Calculated properties

We ran ωB97X-D3(BJ) on the transition state of the gas-phase protolysis MnCp2 + N2H4 → Mn(NH2NH)Cp + CpH (sextet path) and found that its interatomic distance R(Mn-C) of the cleaving bond is 2.55 Å, its Mayer bond order of the breaking Mn–C bond is 0.52, its interatomic distance R(H-N) of the cleaving bond is 1.54 Å, its Mayer bond order of the breaking H–N bond is 0.25, its Mn···N separation in the nascent bond is 2.02 Å and its MBO of the forming Mn–N bond is 0.66. When gaseous MnCp⁻ (sextet, anion of: (cyclopentadienyl)manganese) is calculated with ωB97X-D3(BJ), the distance from the manganese centre to a ligand carbon atom is 2.754 Å. When the Mn_Cu-C_i pair in copper (Fm-3m, cubic) (supercell size: 108 sites) is calculated with DFT-r2SCAN, the Mn–C distance in the lowest-energy configuration found is 1.86 Å. When gaseous MnCpF (name: (cyclopentadienyl)fluoromanganese) is calculated with ωB97X-D3(BJ), the distance from the manganese centre to a ligand carbon atom is 2.342 Å, the Mn–F distance is 1.829 Å and the Cp–Mn–F bond angle is 180 deg. When gaseous MnMe (name: methylmanganese) is calculated with ωB97X-D3(BJ) (remark: a ground state's spin is unsure), the Mn–C distance is 2.120 Å.